Calculated properties

## SiGe (F-43m) at 6.25% Zn occupancy of the Si site (1.5×10²¹ Zn atoms per cm³), ordered alloy, periodic array of neutral dopants, at the undoped r2SCAN lattice, no spin-orbit coupling
HSE06 on r²SCAN geometries results
remark: not checked against measurements
Fermi level below the valence band edge (undoped host with as many holes in rigid bands): 0.672 eV
density of states at the Fermi level (undoped host with as many holes in rigid bands): 7.6e+21 per eV per cm³

## cubic calcium fluoride [Fm-3m], (100) cleavage, fluorite-type structure, with a stepped cut in a cell of 3.84 × 7.69 Å
r²SCAN results
remark: not checked against measurements; may depend on the slab's thickness
relaxed work of separation (both faces together, for the lowest structure found in r2SCAN): 1.907 J/m²

## cubic gallium arsenide, beryllium-for-gallium substitution neighboring an arsenic antisite on the gallium site, charge 0, spin 1/2, about Cs symmetry, nucleus: As with 4 As at 2.52 to 2.58 Å, part of the defect, 2.58 Å from the atom with the most spin
r²SCAN on HSE06 geometries results
quadrupole coupling eQVzz/h of ⁷⁵As: -17.8 MHz
net spin on the atom (in its Voronoi cell): 0.048 electrons

## ordered Hf0.5Zr0.5O2 [Pc], oxygen vacancy neighboring an yttrium-for-zirconium substitution, polar orthorhombic phase, Hf and Zr in alternate (001) planes, charge 0, spin 1/2, on the O site with 1 Hf and 2 Zr at a mean 2.11 Å, about C1 symmetry, nucleus: Hf with 7 O at 2.04 to 2.27 Å, 3.52 Å from the atom with the most spin
HSE results
remark: the isotropic part lacks core polarization
principal ¹⁷⁷Hf hyperfine value (smallest in size): 17.9 MHz
principal ¹⁷⁷Hf hyperfine value (middle in size): 18.5 MHz
principal ¹⁷⁷Hf hyperfine value (largest in size): 20.0 MHz

## thermal ALD of IrSi on Si-terminated IrSi(011) (axes b < a < c) from IrCp(CO)2, then SiHCl3, then H2, doses: 10 Pa for 2 s then 100 Pa for 10 s then 100 Pa for 10 s, with 5 s purges
a mean-field microkinetic model on r²SCAN+rVV10//rev-vdW-DF2 (worse than guessing on published processes) results
remark: this model missed its lab check; growth from the precursor alone may be false; the precursor already loosens a ligand as it lands; the model has no sink for the precursor's carbon, so any that stays limits growth; some by-products' volatility is assumed; no growth of IrSi; that may be false, as this functional puts deposition too far uphill
net Si growth per cycle (300 °C): 0.00 atoms/nm²

## cubic scandia [Ia-3], fluorine-for-oxygen substitution neighboring an aluminum-for-scandium substitution, charge +1, on the Sc site with 6 O at 2.12 Å, atom: Al with 5 O at 1.85 to 1.94 Å and 1 F at 2.29 Å, part of the defect
r²SCAN results
Bader charge of Al (ground state): 2.51 e

## rutile GeO2 [P42/mnm], Fe on Ge's site, in its lowest form at each charge
r²SCAN results
remark: not checked against measurements
relaxation volume (charge +1, Fermi level at the valence band top): -0.5 Å³
relaxation volume (charge +1, Fermi level at the conduction band bottom): 7.7 Å³

## 4H-silicon carbide, hydrogen at an interstitial site neighboring a vanadium-for-silicon substitution, 4H polytype, charge +1, spin 1/2, on the quasi-cubic site of Si, about C1 symmetry, nucleus: C with 4 Si at 1.85 to 1.89 Å, 3.95 Å from the atom with the most spin
HSE results
isotropic ¹³C hyperfine coupling a: 8.25 MHz
axial ¹³C hyperfine coupling b (A∥ = a + 2b): 1.19 MHz
net spin on the atom (in its Voronoi cell): 0.009 electrons
net s spin on the atom (in its PAW sphere): 0.001 electrons
net p spin on the atom (in its PAW sphere): 0.005 electrons

## reaction Ni(Me-amd)2(g) + 2 N2H4(g) → Ni(s) + 8 HCN(g) + 9 H2(g), Me-amd: N,N'-dimethylacetamidinate
ωB97M-V with measured sublimation enthalpies results
remark: this method missed its lab check
reaction enthalpy at 298 K: 8.30 eV

## heavily doped InSb (F-43m) with 1.56% substitution of Sb by Te ([Te] = 2.3×10²⁰ cm⁻³), periodic array of neutral dopants, at the undoped r2SCAN+rVV10 lattice, no spin-orbit coupling
TASK on r²SCAN geometries results
remark: not checked against measurements
band velocity relative to the undoped band's (corrected for the array's band folding, at the Fermi surface): 0.99
spectral weight kept by the unfolded band (at the Fermi surface): 98 %
share of the band on Te (at the Fermi surface): 1.6 %
share of the band on the replaced atom before doping (at the Fermi surface): 0.8 %

## InGaZnO4 (R3m) with Pb on 25% of the In sites (3.1×10²¹ cm⁻³), crystal with Ga and Zn in separate layers, periodic array of neutral dopants, at the undoped r2SCAN lattice, no spin-orbit coupling
TASK on r²SCAN geometries results
remark: not checked against measurements; its carriers are neither clearly free nor bound
magnetic moment per dopant: 0.62 μB
magnetic moment on Pb: 0.22 μB
magnetic moment on Pb's neighbors: 0.42 μB

## wurtzite Al0.67Sc0.33N(0001) film sandwiched between two Mo(110) electrodes under short-circuit boundary conditions, 8 cation planes thick, ordered alloy with zigzag chains of the rarer cation, bcc Mo strained to fit the film, abrupt single-domain model, with Al in place of the metal of the electrode's first plane at its top interface, polarized toward the top interface
r²SCAN+rVV10 results
remark: not checked against measurements; an electrode reconstructed
out-of-plane electric field in the film (negative if it opposes the polarization): 1.9 MV/cm

## the second intermediate in the aqueous cleavage of the Si-N bond of Si(NH2)2(OH)-NHSiH3 (a cluster model of silicon nitride) by acid hydrolysis with H3O⁺, 6 further explicit waters, etchant at 1 mol/L, associative path; at this point: adduct
B3LYP-D4/C-PCM results
Si-N distance (bond to the leaving group): 1.737 Å

## the gas-phase oxidative addition Ir(CH2CHCH2)(CO)3 + CH4 → IrH(CH2CHCH2)(CH3)(CO)3
ωB97M-V//ωB97X-D3(BJ) results
remark: this method missed its lab check on transition metals' reaction enthalpies
reaction enthalpy at 298 K: 64.0 kJ/mol
Gibbs energy of reaction at 100 °C and 1 bar: 111.3 kJ/mol
Gibbs energy of reaction at 200 °C and 1 bar: 124.1 kJ/mol
Gibbs energy of reaction at 300 °C and 1 bar: 136.8 kJ/mol
Gibbs energy of reaction at 400 °C and 1 bar: 149.3 kJ/mol

## α-cristobalite SiO2(101) surface with 4.9 single silanols/nm², etch step (*O)SiF3 + HF(g) + NH3(g) → *OH + NH3(g) + SiF4(g) (HF breaking the last Si-O back bond, with NH3 as the proton's relay), 1.63 nm² cell
HSE06-D3(BJ)//r²SCAN+rVV10 results
remark: not checked against measurements
reaction energy (from the separated reactants to the separated products): 0.12 eV
reaction energy (from the separated reactants to the separated products, at the best site found): 0.05 eV
reaction energy (from the separated reactants to the adsorbed products, before desorption): -1.01 eV
desorption energy of both gaseous products: 1.12 eV

## wurtzite zinc oxide [P63mc], lithium-for-zinc substitution neighboring an aluminum-for-zinc substitution, charge 0, Cs symmetry
PBEsol at r²SCAN's lattice results
mean distance from Al to 4 O neighbours (for the defect's Al): 1.801 Å
mean distance from Li to 3 O neighbours (for the defect's Li): 1.955 Å

## bare amorphous Al2O3, surface Al atom (bonded to 4 O, and to Cl of the adsorbate; 1.0 Å below the adsorbate-free surface's top heavy atom) beside intact adsorbed BCl3, coverage 0.90 per nm²
PBEsol ΔSCF on r²SCAN+rVV10 geometries results
remark: its lab check passed, but had no case like this; one small patch, and a learned potential made the glass; at best metastable, as a reacted form is lower; a bond of the surface opens
core-level Al 2p3/2 binding-energy shift (relative to the substrate's own line): 0.87 eV

## amorphous In-Ga-Zn-O (In:Ga:Zn = 1:1:4), In atom (bonded to 6 O at 2.14 to 2.52 Å), defect-free, quenched sample 6
r²SCAN results
remark: such values missed their lab check, which had only other elements; a learned potential made the glass
quadrupole coupling C_Q of ¹¹⁵In: 192 MHz
field-gradient asymmetry η: 0.49

## beta-silicon nitride, technetium-for-silicon substitution, charge +1, spin 1, about Cs symmetry, nucleus: Tc with 4 N at 1.83 to 1.92 Å, part of the defect and with the most spin
DD-PBE0 on HSE06 geometries results
remark: transition-metal guests' couplings missed their lab check; the orbital term is left out, and may be large
isotropic ⁹⁹Tc hyperfine coupling a: -286 MHz
axial ⁹⁹Tc hyperfine coupling b (A∥ = a + 2b): 37.6 MHz

## interstitial O in amorphous Ga-Zn oxide (Ga:Zn = 1:1), mean over sites
HSE results
remark: a learned potential made the glass; not checked against measurements; it may sooner change its charge at most sites; a lower hop is often missed
lowest single-hop barrier (charge 0, the O-O bond passes to another pair of O): 1.40 eV

## substitutional Nb on the Ru site in amorphous Ru46W28N26, mean over sites
PBEsol on r²SCAN geometries results
remark: not checked against measurements; a learned potential made the glass; only 2 sites gave a value; sites were chosen for an easy hop of the host's atom
barrier to hop into a neighbouring Ru vacancy: 0.53 eV

## m-phase HfO2 (P21/c) containing yttrium at 6.25% and phosphorus at 6.25% of all cations, stress-free, one quasi-random Hf28Y2P2O64 cell
GGA-PBEsol results
remark: not checked against measurements
shortest edge of the pseudocubic cell: 5.147 Å
middle edge of the pseudocubic cell: 5.155 Å
longest edge of the pseudocubic cell: 5.346 Å

## near-interfacial O_i defect in an a-HfO2/a-In2O3 stack, 2.4 Å into the amorphous HfO2 from interface 1, bonded to 1 Hf + 2 O at charge +2, bonded to 2 Hf + 2 In at charge -2
HSE results
remark: one site in one model; its depth differs with its charge
net spin moment (charge state +2): 0.00 μB
length of the O atom's shortest bond, to O (charge state +2): 1.420 Å
intrinsic atomic orbital (IAO) charge of the O atom (charge state +2): -0.01 e

## O-substituted ZrN(100) (7.2 N per nm² replaced, starting from the bare surface), reaction N(surface) + H2O(g) + 1/2 H2(g) → O(surface) + NH3(g), 0.84 nm² cell
r²SCAN+rVV10 results
remark: not checked against measurements
mean reaction energy (from zero up to this coverage): -0.14 eV
mean reaction energy (from 4.8 per nm² up to this coverage): 0.16 eV

## one H2 molecule on free-standing pristine monolayer 1H-MoTe2, in its physisorption well
HSE06-D3(BJ) on r²SCAN+rVV10 geometries results
theoretical gap between the filled and empty levels at Γ (in a periodic sheet of 63 atoms): 1.52 eV

## surface-fluorinated (-111)-oriented monoclinic HfO2 (fluorine areal density 18.3 nm⁻²), C atom (bonded to H and 2 C, and to Hf of the surface) of intact adsorbed MgCp2, coverage 0.76 per nm²
r²SCAN on r²SCAN+rVV10 geometries results
remark: the surface is metastable, as it has a lower form; partly dissociated, with a bond stretched by over 18%; a bond of the surface opens
Bader charge of C (ground state): -0.38 e
Bader charge of C (with the core hole, counting its charge): -1.34 e
adsorbate's gain of Bader electrons with the core hole (which overstates the charge transfer): 0.24

## CHCHC(a) → C2H2(a) + C(a) on the rhodium (100) surface
RPBE//rev-vdW-DF2 results
remark: not checked against measurements
reaction energy (each species adsorbed separately): -1.07 eV

## isolated Os adatom on the bare MgO(100) surface
HSE06+D3(BJ)//r²SCAN+rVV10 results
remark: the same calculation in r2SCAN+rVV10 missed its lab check on metal adatoms; functionals disagree on its spin
adsorption energy from the free atom (negative if bound): -1.841 eV

## cubic zirconium carbide [Fm-3m], niobium-for-zirconium substitution, rich limits set by the pure elements or spontaneous vacancies, ignoring other compounds
PBEsol on r²SCAN geometries results
remark: not checked against measurements
solution energy (Zr-rich, Nb from bulk Nb): -0.50 eV
solution energy (C-rich, Nb from bulk Nb): -1.47 eV

## entrance-channel complex of the gas-phase SiH2IOH + H2O → SiH2(OH)2 + HI protolysis, singlet
PW6B95-D3(BJ)//ωB97X-D3(BJ) results
remark: not checked against measurements
enthalpy at 298 K relative to the separated reactants: -27.6 kJ/mol

## sublimation Hf2(acac)2(OiPr)6(s) → Hf2(acac)2(OiPr)6(g), molecular crystal, space group P-1, 1 formula unit per primitive cell, hypothetical packing copied from the Zr analogue
r²SCAN-D4//rev-vdW-DF2 results
remark: the same calculation in rev-vdW-DF2 missed its lab check on differences between like compounds
static sublimation energy (no vibrations): 144.1 kJ/mol
sublimation enthalpy at 298 K: 141.8 kJ/mol
D4 dispersion part of the static sublimation energy: 106.4 kJ/mol

## pristine rutile SnO2(110) after substitution of 2 Br for each of 4.7 O/nm², 1.29 nm² cell
r²SCAN+rVV10 results
remark: sensitive to the slab's thickness
mean Bader charge before the modification (surface Sn bonded to 1 Br of the added atoms): 2.53 e
mean Bader charge after the modification (surface Sn bonded to 1 Br of the added atoms): 2.46 e
mean length of the intact back bonds to O before the modification (surface Sn bonded to 1 Br of the added atoms): 2.035 Å
mean length of the intact back bonds to O after the modification (surface Sn bonded to 1 Br of the added atoms): 2.078 Å